Crystal	Symmetry	Case	Functional	Mean specific surface energy [J/m²]	Mean surface stress (fxx + fyy)/2 (tension positive) [N/m]
SrLaMgTaO₆	Pc, No. 7	(101̄) face, half a plane of O termination above O, O, SrLaMgTa, O, 2 O and O and, on the other side, O termination above half a plane of O and O	r2SCAN	1.43	0.3